Q: What does DD-PBE0 on HSE06 geometries give for the S–C complex (SO–CO) in monoclinic hafnia (P21/c, monoclinic) (S = 1/2 center of charge -1 and roughly C1 symmetry, on one O site coordinated by 4 Hf at 2.20 Å on average and another by 3 Hf at 2.08 Å on average) (remark: this charge is never the stable one)?
A: The net spin on all the C atoms is 0.50 electrons, the net spin on all the Hf atoms is 0.19 electrons, the net spin on all the O atoms is 0.10 electrons and the net spin on all the S atoms is 0.21 electrons.

Task: estimate the HSE06 ΔSCF result for an Al atom (bonded to 4 O at 1.71 to 1.78 Å; 3.0 Å from the defect's centre; 5.8 Å into the amorphous Al2O3 from the interface at the Si face (0001) of 4H-SiC) at an O vacancy (charge +2; 2.9 Å into the amorphous Al2O3 from the interface at the Si face (0001) of 4H-SiC) in a stack of Al2O3 on (0001) 4H-SiC (remark: atoms' shifts narrowly missed their lab check; one small model of the interface; includes a wider rearrangement of the stack; atoms move off their sites; the frozen core made Al's shifts 12% off in test molecules).
Answer: core-level Al 2p binding-energy shift (relative to the same atom without the defect) 0.26 eV

Task: estimate the DFT (r2SCAN) result for N_O with added H near the a-Al2O3/a-InGa3Zn2O8 interface (0.2 Å from interface 1 on the amorphous InGa3Zn2O8 side) (remark: one site in one model; a metastable level in HSE06; the glass itself may hold the carrier; the passivant doesn't stay bonded at the defect; includes a wider rearrangement of the stack; an unsure charge correction; the same calculation in HSE06 missed its lab check).
Answer: transition level above valence band of amorphous InGa3Zn2O8 (+5/+4) 0.59 eV

Task: estimate the r²SCAN ΔSCF on r²SCAN+rVV10 geometries result for an F atom (in F3S; bonded to S; F-S 1.75 Å; one of 2 alike) of reacted SF4 (split into F3S (on Ge) and F (on Si)) on (2×1)-reconstructed Si0.5Ge0.5(100) with each dimer atom capped by a single H (at a coverage of 0.82/nm²) (remark: its lab check passed, but had no case like this; one random arrangement of the alloy; other products may be lower).
Answer: core-level F 1s binding energy (from the vacuum level of the adsorbate-free surface, calibrated to one measured line) 688.79 eV

Task: estimate the DFT (r2SCAN) result for gallium diffusion along the Σ5 (310)[001] symmetric tilt grain boundary in fcc rhodium (remark: this method missed its lab check).
Answer: migration barrier of the pair of substitutional Ga and a vacancy on Rh sites (along [001]) 0.87 eV, migration barrier of the pair of substitutional Ga and a vacancy on Rh sites (along [1-30]) 0.92 eV and migration barrier of the Ga interstitial or interstitialcy (along [1-30]) 1.02 eV

Q: What does r²SCAN ΔSCF on r²SCAN+rVV10 geometries give for an F atom (bonded to Xe, and to Ti of the surface) of intact adsorbed XeF2 on clean anatase TiO2(101) (at a coverage of 0.86/nm²) (remark: not checked against measurements; at best metastable, as a reacted form is lower; less sure, as electrons probably drifted into a level that the hole pulls down)?
A: The core-level F 1s binding-energy shift (relative to F bonded to Xe in gaseous XeF2) is -0.30 eV and the final-state (screening) part of the F 1s shift (relative to F bonded to Xe in gaseous XeF2) is -1.50 eV.

Task: estimate the rev-vdW-DF2 result for the reaction CCCHCO* → CHCC* + CO* on Ir(100) (remark: not checked against measurements).
Answer: reaction energy (each species adsorbed separately) -0.34 eV

Task: estimate the HSE06-D3(BJ)//r²SCAN+rVV10 result for the reaction WF6 → WF5* + F* (dissociative adsorption) on InAs(110) clean surface (1.57 nm² slab cell) (remark: not checked against measurements).
Answer: adsorption energy before reaction (negative if bound) -0.68 eV and reaction energy (from the separated reactants to the product) -0.22 eV

Task: estimate the transition-state theory on r²SCAN+rVV10 result for a lone Mg adatom at a step of Ag(100) whose edge runs along a close-packed row (remark: this method missed its lab check on barriers).
Answer: rate per path of hopping on the terrace (25 °C) 3.1e+06 s⁻¹, rate per path of hopping on the terrace (100 °C) 5.4e+07 s⁻¹, rate per path of hopping on the terrace (250 °C) 1.4e+09 s⁻¹ and rate per path of hopping on the terrace (400 °C) 8.7e+09 s⁻¹

Q: What does DFT (r2SCAN) give for an O atom (bonded to 3 In and 1 Zn; 3.83 Å from the defect) at an O vacancy holding one H (charge -1; as H on metal; the missing O was bonded to 1 In and 2 Zn; nearest metals Zn at 1.8 Å, Zn at 2.0 Å, In at 2.1 Å, In at 3.3 Å and Ga at 3.4 Å) in amorphous InGaZnO_x (In/Ga/Zn molar ratio 3/1/2) (remark: not checked against measurements; a learned potential made the glass; it may ionize in a larger cell; metals trap two of the electrons, and in HSE06 such forms are almost never as stable as charge +1; without the cell's charged background, about 0.2 eV higher per unit of positive charge; with the core hole its sign may differ)?
A: The initial-state O 1s binding-energy shift (relative to its element's mean in the defect-free film) is -0.41 eV and the initial-state O 1s binding-energy shift (relative to the same atom without the defect) is -0.02 eV.

Task: estimate the DD-r²SCAN result for the Fe–B complex (FeGa–BGa) in hexagonal gallium nitride (M_tot = 5 μ_B at q = 0, M_tot = 4 μ_B at q = -1) (remark: such values missed their lab check).
Answer: vertical emission energy if radiative (electron capture at charge 0) 0.21 eV, vertical photoionization energy (electron release from charge -1) 1.35 eV, vertical emission energy if radiative (hole capture at charge -1) 2.34 eV and vertical photoionization energy (hole release from charge 0) 3.48 eV

Q: What does binary-encounter-Bethe (BEB) theory on G0W0 levels//ωB97X-D3(BJ) give for gaseous AlMe2(hmds) (name: (bis(trimethylsilyl)amido)dimethylaluminium) (remark: not checked against measurements)?
A: The electron-impact ionization rate coefficient (Maxwellian electrons, kT = 2 eV) is 9e-16 m³/s, the electron-impact ionization rate coefficient (Maxwellian electrons, kT = 3 eV) is 7.6e-15 m³/s, the electron-impact ionization rate coefficient (Maxwellian electrons, kT = 5 eV) is 5.2e-14 m³/s and the electron-impact ionization rate coefficient (Maxwellian electrons, kT = 10 eV) is 2.7e-13 m³/s.